{"formula": "MgInSbTe", "sg": "No. 160", "xc": "G₀W₀@r2SCAN, with spin-orbit coupling where it matters, averaged at 300 K, over all directions", "average hole effective mass (G0W0) [mₑ]": 0.23}
{"formula": "SrPb4SeS4", "sg": "I4/m", "case": "start: r²SCAN, carriers: holes", "xc": "G₀W₀@r2SCAN, with spin-orbit coupling where it matters, averaged at 300 K, over all directions", "average hole effective mass (G0W0) [mₑ]": 0.46}
{"formula": "HfGe2O6", "sg": "P42/mnm", "case": "start: r²SCAN, carriers: holes", "xc": "G₀W₀@r2SCAN, with spin-orbit coupling where it matters, averaged at 300 K, over all directions", "average hole effective mass (G0W0) [mₑ]": 2.13}
{"formula": "WMoS8", "sg": "P1", "case": "start: r²SCAN, carriers: holes", "xc": "G₀W₀@r2SCAN, with spin-orbit coupling where it matters, averaged at 300 K, over all directions", "average hole effective mass (G0W0) [mₑ]": 0.54}
{"formula": "Ra2HfO4", "sg": "No. 55", "xc": "G₀W₀@r2SCAN, with spin-orbit coupling where it matters, averaged at 300 K, over all directions", "average hole effective mass (G0W0) [mₑ]": 1.61}
{"formula": "ScAlO3", "sg": "No. 148", "xc": "G₀W₀@r2SCAN, with spin-orbit coupling where it matters, averaged at 300 K, over all directions", "average hole effective mass (G0W0) [mₑ]": 3.02}
{"formula": "chalcopyrite CdGeAs2", "sg": "No. 122", "case": "start: r²SCAN, carriers: holes", "xc": "G₀W₀@r2SCAN, with spin-orbit coupling where it matters, averaged at 300 K, over all directions", "average hole effective mass (G0W0) [mₑ]": 0.19, "observed": "hole mass = 0.3 m_e (chalcopyrite, 300 K)"}
{"formula": "MgAs2O4", "sg": "P42/mbc", "case": "start: r²SCAN, carriers: holes", "xc": "G₀W₀@r2SCAN, with spin-orbit coupling where it matters, averaged at 300 K, over all directions", "average hole effective mass (G0W0) [mₑ]": 1.86}
{"formula": "Ba2HfO4", "sg": "No. 139", "xc": "G₀W₀@r2SCAN, with spin-orbit coupling where it matters, averaged at 300 K, over all directions", "average hole effective mass (G0W0) [mₑ]": 1.60}
{"formula": "NbSbO4", "sg": "Pna21", "case": "start: r²SCAN, carriers: holes", "xc": "G₀W₀@r2SCAN, with spin-orbit coupling where it matters, averaged at 300 K, over all directions", "average hole effective mass (G0W0) [mₑ]": 2.64}
{"formula": "Sr3PbSeS3", "sg": "No. 129", "xc": "G₀W₀@r2SCAN, with spin-orbit coupling where it matters, averaged at 300 K, over all directions", "average hole effective mass (G0W0) [mₑ]": 0.17}
{"formula": "ZnAlSbTe", "sg": "No. 160", "xc": "G₀W₀@r2SCAN, with spin-orbit coupling where it matters, averaged at 300 K, over all directions", "average hole effective mass (G0W0) [mₑ]": 0.37}